[r²SCAN] MgRu2B2 (No. 127): nearest neighbours (B–B) = 2.03 Å, nearest neighbours (Ru–B) = 2.23 Å, nearest neighbours (Mg–B) = 2.43 Å
[r²SCAN+rVV10] C13H8ClNO4 (No. 9): nearest neighbours (C–H) = 1.08 Å, nearest neighbours (C–O) = 1.21 Å, nearest neighbours (O–N) = 1.22 Å, nearest neighbours (C–C) = 1.38 Å, nearest neighbours (C–Cl) = 1.73 Å
[r²SCAN] YZrRhIr (P4mm): nearest neighbours (Zr–Rh) = 2.80 Å, nearest neighbours (Zr–Ir) = 2.81 Å, nearest neighbours (Y–Ir) = 3.02 Å
[r²SCAN] Sr3Pt4Ge2 (No. 12): nearest neighbours (Pt–Ge) = 2.45 Å, nearest neighbours (Sr–Pt) = 3.13 Å
[r²SCAN] CaSb2O(PO4)2 (Pnma): nearest neighbours (P–O) = 1.52 Å, nearest neighbours (Sb–O) = 2.03 Å, nearest neighbours (Ca–O) = 2.28 Å
[r²SCAN] CdHf(BO3)2 (No. 148): nearest neighbours (B–O) = 1.38 Å, nearest neighbours (Hf–O) = 2.08 Å, nearest neighbours (Cd–O) = 2.33 Å
[r²SCAN] CaMgZn (P21/c): nearest neighbours (Zn–Zn) = 2.57 Å, nearest neighbours (Mg–Zn) = 2.81 Å, nearest neighbours (Ca–Zn) = 3.11 Å
[r²SCAN] Hf4AuZnN2 (P-6m2): nearest neighbours (Hf–N) = 2.24 Å, nearest neighbours (Hf–Zn) = 2.89 Å, nearest neighbours (Hf–Au) = 2.92 Å
[r²SCAN] Nb10Ge6P (No. 162): nearest neighbours (Nb–P) = 2.44 Å, nearest neighbours (Nb–Nb) = 2.67 Å, nearest neighbours (Nb–Ge) = 2.70 Å
[r²SCAN] Mg2AgAu4Al (R-3m): nearest neighbours (Au–Al) = 2.63 Å, nearest neighbours (Mg–Au) = 2.72 Å, nearest neighbours (Ag–Au) = 2.87 Å
[r²SCAN] Mg3GaSn4 (No. 47): nearest neighbours (Ga–Sn) = 3.12 Å, nearest neighbours (Mg–Sn) = 3.12 Å
[r²SCAN+U] Ra2Cu2VF12 (No. 2): nearest neighbours (V–F) = 1.79 Å, nearest neighbours (Cu–F) = 1.86 Å, nearest neighbours (Ra–F) = 2.78 Å
[r²SCAN] Gd2ReO5 (P4/n): nearest neighbours (Re–O) = 1.92 Å, nearest neighbours (Gd–O) = 2.27 Å
[r²SCAN] Ag3In (No. 12): nearest neighbours (Ag–Ag) = 2.92 Å, nearest neighbours (Ag–In) = 2.94 Å
[r²SCAN+rVV10] Rb3HoSb2Te6 (No. 12): nearest neighbours (Ho–Te) = 3.08 Å, nearest neighbours (Sb–Te) = 3.09 Å, nearest neighbours (Rb–Te) = 3.62 Å
[r²SCAN] KPu2S6 (Immm): nearest neighbours (S–S) = 2.07 Å, nearest neighbours (Pu–S) = 2.77 Å, nearest neighbours (K–S) = 3.34 Å
[r²SCAN] Pd12Sn3Sb (No. 123): nearest neighbours (Pd–Sn) = 2.81 Å, nearest neighbours (Pd–Pd) = 2.82 Å, nearest neighbours (Pd–Sb) = 2.83 Å
[r²SCAN+rVV10] C20H15OPS2 (P-1): nearest neighbours (C–H) = 1.08 Å, nearest neighbours (C–C) = 1.37 Å, nearest neighbours (P–O) = 1.50 Å, nearest neighbours (C–S) = 1.71 Å
[r²SCAN] MoMnPd4 (No. 123): nearest neighbours (Mn–Pd) = 2.68 Å, nearest neighbours (Mo–Pd) = 2.74 Å
[r²SCAN+rVV10] C15H15N5O4 (No. 2): nearest neighbours (H–N) = 1.03 Å, nearest neighbours (C–H) = 1.08 Å, nearest neighbours (O–N) = 1.23 Å, nearest neighbours (N–N) = 1.28 Å, nearest neighbours (C–N) = 1.32 Å, nearest neighbours (C–O) = 1.34 Å
[r²SCAN] CaY2Ag2 (No. 127): nearest neighbours (Y–Ag) = 3.09 Å, nearest neighbours (Ca–Ag) = 3.30 Å
[r²SCAN] Ag3Al4 (No. 160): nearest neighbours (Ag–Al) = 2.76 Å, nearest neighbours (Al–Al) = 2.78 Å
[r²SCAN] Li2ZrWN4 (No. 31): nearest neighbours (W–N) = 1.86 Å, nearest neighbours (Li–N) = 2.07 Å, nearest neighbours (Zr–N) = 2.08 Å
[r²SCAN] NaAmP2S6 (No. 2): nearest neighbours (P–S) = 2.01 Å, nearest neighbours (Am–S) = 2.85 Å, nearest neighbours (Na–S) = 2.86 Å
[r²SCAN] Co2ZnGa (I4/mmm): nearest neighbours (Co–Ga) = 2.48 Å, nearest neighbours (Co–Zn) = 2.48 Å
[r²SCAN] HfTiAs2 (No. 164): nearest neighbours (Ti–As) = 2.55 Å, nearest neighbours (Hf–As) = 2.65 Å
[r²SCAN+U] PuTa2O7 (No. 12): nearest neighbours (Ta–O) = 1.92 Å, nearest neighbours (Pu–O) = 2.32 Å
[r²SCAN] Sc5Mg2Pt2Ag (No. 127): nearest neighbours (Sc–Pt) = 2.64 Å, nearest neighbours (Sc–Ag) = 2.94 Å, nearest neighbours (Mg–Pt) = 3.07 Å
[r²SCAN+rVV10] InSn2Sb (No. 122): nearest neighbours (In–Sn) = 2.81 Å, nearest neighbours (Sn–Sb) = 2.87 Å
[r²SCAN] NbVW (No. 129): nearest neighbours (V–W) = 2.66 Å, nearest neighbours (Nb–W) = 2.77 Å
[r²SCAN] Zr3AuAl3Si2 (No. 189): nearest neighbours (Al–Si) = 2.58 Å, nearest neighbours (Au–Al) = 2.62 Å, nearest neighbours (Zr–Au) = 2.78 Å
[r²SCAN+U] CeInSn2Br8 (No. 10): nearest neighbours (Sn–Br) = 2.89 Å, nearest neighbours (Ce–Br) = 2.93 Å, nearest neighbours (In–Br) = 3.20 Å